| Compound | Method | Remark | Result |
|---|---|---|---|
| reaction Zr(CH3O)(MeCp)* → Zr(MeCp)* + CH3O* on Si-terminated ZrSi2(021) (axes c < a < b) | RPBE//rev-vdW-DF2 | - | barrier height from the adsorbed reactant to the transition state 0.45 eV |
| the reaction CH3CH2CH2N(CH3)CH3* → CH3CHCH2N(CH3)CH3* + H* on Ni/Si-terminated NiSi(010) (axes b < a < c) | optB88-vdW//rev-vdW-DF2 | the same calculation in rev-vdW-DF2 missed its lab check | barrier height from the adsorbed reactant to the transition state 1.04 eV; E<sub>TS</sub> relative to the gas-phase reactant -0.30 eV |